DFT results

compound	system	theory	remark	result
amorphous Al2O3 surface with OH at an areal density of 7.2 nm⁻²	Ru atom (in a molecule with no bond to the surface; bonded to 10 C) of intact adsorbed RuCp2, coverage 0.90 per nm²	PBEsol ΔSCF on r2SCAN+rVV10 geometries	not checked against measurements; one small patch, and a learned potential made the glass; the surface is metastable, as it has a lower form; less sure for a transition metal in a compound	core-level Ru 3d5/2 binding-energy shift (relative to Ru bonded to 10 C in gaseous RuCp2) -0.58 eV
TaN(100) (cubic, clean, distorted)	Ru atom (bonded to 4 O, and to N of the surface) of intact adsorbed RuO4, coverage 0.65 per nm²	PBEsol ΔSCF on r2SCAN+rVV10 geometries	not checked against measurements; the thin slab distorts; the surface is metastable, as it has a lower form; partly dissociated, with a bond stretched by over 18%; may be in another magnetic state; the slab is probably too thin, so it may be 0.4 eV off; a bond of the surface opens; less sure for a transition metal in a compound	work-function-corrected Ru 3d5/2 binding energy shift vs. Ru with 4 bonded O neighbours in RuO4 vapour (Φ of the adsorbate-free surface added) -11.74 eV